Calculated properties

Formula & Space group & Functional & Electron DOS effective mass [m_0] & CB effective density of states at 300 K [cm^-3] & Spacing of the two lowest CBs [eV] & Hole effective mass m$_{h}$* [m_0] & Effective hole mass for density of states calculations [m_0] & Valence band effective density of states N$_{v}$ at 300 K [cm^-3] \\
\hline
Ca2NbWN5 & Cmc21 & DFT (r2SCAN) & 3.0 & 1.3e+20 & 0.00 & 1.8 & 3.3 & 1.5e+20 \\
orthorhombic Cs$_{2}$TiTe$_{3}$ & Cmcm, #63 & r2SCAN+rVV10 & 3.0 & 1.3e+20 & 0.49 & 0.48 & 1.8 & 6.2e+19 \\
triclinic C$_{11}$H$_{13}$N$_{3}$O$_{3}$ & P$\bar{1}$, #2 & r2SCAN+rVV10 & 18 & 1.9e+21 & 0.27 & 37 & 20 & 2.2e+21 \\
rhombohedral MgB$_{9}$N & R$\bar{3}$m, #166 & DFT (r2SCAN) & 0.96 & 2.4e+19 & 0.40 & 0.81 & 1.8 & 5.9e+19 \\